First-principles data

[LAK] V2W3 in C2/m: density of states within about 0.2 eV of the Fermi level = 0.659 states/eV per atom
[GGA-PBE] Zn2Pb in Fd-3m: density = 8.880 g/cm³, mean distance to the nearest neighbour = 2.979 Å, lattice constant a = 7.967 Å, mean distance from the Zn site to its 6 nearest neighbours = 2.817 Å
[GFN1-xTB (tight binding)] W in Im-3m, -1% biaxial strain in the (001) plane: energy relative to the unstrained cell = 4.704 meV/atom, mean in-plane stress, positive in tension = -4.318 GPa
[PET-OMat-S (machine-learned potential)] Au2P3 in C2/m, +3% [001] uniaxial strain: energy relative to the unstrained cell = 3.370 meV/atom, uniaxial stress, positive in tension = 1.801 GPa
[GW (G0W0 from PBEsol)] Sb2S3 in R-3m: theoretical band gap = 0.39 eV; vs expt.: Sb2S3 (orthorhombic): band gap = 1.7 eV (0 K, approximate)
[DFT-LDA] Ta3VO10 in Pm, at 6 GPa: longest distance from Ta to its first shell of neighbours = 2.226 Å, change in volume = -5.472 %
[r²SCAN] Ca2AsBr in P3m1, in the unit cell of Cd2AsBr: theoretical smallest direct gap = 1.401 eV
[r²SCAN] CsNaF2 in R-3m, ε_biax = +0.5% in the (0001) plane (remark: doubtful): hole mass (harmonic mean over directions) = 2.429 m_e
[GGA-PBE] SnSi2 in I4/mmm, -0.75% biaxial strain in the (110) plane: theoretical band gap = 0.00 eV
[PBE+U] Y2CoO4 in Cmce: volume = 12.6 Å³ per atom
[GFN1-xTB (tight binding)] β-Si3N4, pressure: 6 GPa: hole mass (harmonic mean over directions) = 1.635 m_e
[optB86b-vdW] WMoN2 in Pmm2: volume = 10.2 Å³ per atom